Compound & Symmetry & System & Functional & Result \\
\hline
WAg8 & I4/mmm & - & optB88-vdW & density of states within about 0.2 eV of the Fermi level 0.513 states/eV per atom \\
Zr2TiZn & P4/mmm & - & DFT (PBEsol) & density of states within about 0.2 eV of the Fermi level 1.032 states/eV per atom; mean Fermi velocity 2.707 10⁵ m/s; shear modulus (Hill average) 39.75 GPa; Young's modulus (Hill average) 106.2 GPa; elastic constant C11 149.6 GPa; elastic constant C12 74.00 GPa \\
BaLa2Cu & P4mm & on the lattice of BaLa2Ag & HSE06 hybrid DFT & density of states within about 0.2 eV of the Fermi level 1.215 states/eV per atom; mean Fermi velocity 2.456 10⁵ m/s \\
MgCu$_2$VTe$_4$ & I-42m & - & HSE06 hybrid DFT & density of states within about 0.2 eV of the Fermi level 0.290 states/eV per atom; spin polarisation near the Fermi level 62.32 %; largest spin moment on one atom 2.049 μB \\